DFT results

At the DFT-PBEsol level, the band of the O-H stretch of weakly hydrogen-bonded OH bonded to Si (the higher in wavenumber of 2 such; 2 modes per cell) at the reacting site after the step O-Ru(C5H5)* + HCOOH → O-Ru(O2CH)* + CpH (earlier: RuCp2 binds at O-H and loses Cp as CpH) on low-cristobalite SiO₂(101) (single-silanol coverage: 4.9 nm⁻²) (1.6 nm² per periodic cell) (remark: the product may have lower forms) shows a mean bond length ⟨r⟩ of the stretching bonds of 0.978 Å.